Computed values

When LiBr (Fm-3m) is measured, the formation enthalpy is -83.9 kcal/mol (NaCl type, 298 K) and the cohesive energy is 3.2258 eV per atom (standard enthalpy of atomisation at 298 K). With the RPA on formation and cohesion (on r2SCAN's orbitals), we obtain for rock-salt LiBr in Fm-3m a formation energy in the random phase approximation of -1.78 eV/atom and a cohesive energy in the random-phase approximation of 3.08 eV/atom.

In experiments on Sr2MgSi2O7 (P-421m), the formation enthalpy is -921.74 kcal/mol (298 K). Calculations on Sr-åkermanite (distrontium magnesium disilicate) with the RPA on formation and cohesion (on r2SCAN's orbitals) yield a formation energy in the random phase approximation of -3.30 eV/atom and a cohesive energy in the random-phase approximation of 5.84 eV/atom.

With the RPA on formation and cohesion (on r2SCAN's orbitals), we obtain for rhombohedral Nb3O in R-3c, no. 167 a formation energy in the random phase approximation of -0.95 eV/atom and a cohesive energy in the random-phase approximation of 6.79 eV/atom.

Experiment gives CaSiF6 (tetragonal) a formation enthalpy of -2824 kJ/mol (298.15 K). With the RPA on formation and cohesion (on r2SCAN's orbitals), we obtain for CaSiF6 in R-3 a formation energy in the random phase approximation of -3.71 eV/atom and a cohesive energy in the random-phase approximation of 5.01 eV/atom.